First-principles data

Calculations on trigonal MgCd2Zn5Te8 in #156 with DFT-r2SCAN yield an enthalpy of formation of -0.60 eV/atom.